Within r2SCAN, Ni2Pt3Ga3 (P63/mcm, #193) is found to have a lightness (L*) of 77, a CIELAB a* of 4, a b* coordinate in CIELAB colour space of 6 and a chroma C* of 8.
Within r2SCAN, Sc2AgAu3 (P4mm, #99) is found to have a lightness (L*) of 77, a CIELAB a* of -4, a b* coordinate in CIELAB colour space of 3 and a chroma C* of 5.
Ca6AuSb2 (P-62m, #189) was studied in r2SCAN+rVV10, where its lightness (L*) equals 64, its CIELAB a* equals 8, its b* coordinate in CIELAB colour space equals 11 and its chroma C* equals 13.
Within r2SCAN, ScTiPdPt (F-43m, #216) is found to have a lightness (L*) of 72, a CIELAB a* of 9, a b* coordinate in CIELAB colour space of 26 and a chroma C* of 27.